DFT results

| Crystal | Space group | Case | Method | Remark | Result |
|---|---|---|---|---|---|
| gaseous CoFCl(tmeda) | - | name: chlorofluoro(tetramethylethylenediamine)cobalt | ωB97M-V without VV10//ωB97X-D3(BJ) | - | molecular dipole moment 7.85 D |
| MoO2Br* on Si-terminated Mo3Si(110) precovered with 17.7 Si*/nm² | - | 1.35 nm² surface supercell | rev-vdW-DF2 | this method missed its lab check on clean surfaces; the surface itself rearranges; the search may have missed a lower arrangement of the layer; the clean surface was searched harder than the layer | adsorption energy difference from the bare surface (positive if weaker) 0.63 eV |
| wurtzite GaN | P63mc | Be on Ga's site next to a vacancy of Ga, net spin 2 μB at charge +2 and 1 μB at charge +1 | HSE06 hybrid DFT | the same atoms are lower as another defect; such barriers missed their lab check, and real ones can be far lower | nonradiative electron capture barrier in the Marcus approximation, charge state +2 before capture 1.36 eV; classical h⁺ capture barrier (CCD curve crossing, q_initial = +1) 0.00 eV; Marcus barrier for hole capture in charge state +1 0.01 eV |
| B segregated to the coincidence interface between Ir(111) and N-terminated wurtzite AlN(000-1) | - | solute coverage 1 atom per 0.77 nm², 4:3 coincidence cell, 30° rotation, AlN strained 1% and 1% | RPBE | the same calculation in r2SCAN missed its lab check; an idealized interface, with no sites tried inside the AlN; the fracture surfaces are metastable; includes a transfer of charge that parted faces wouldn't have | Rice-Wang change in work of separation per solute atom, solute on the AlN fracture surface (negative if embrittling) -2.84 eV |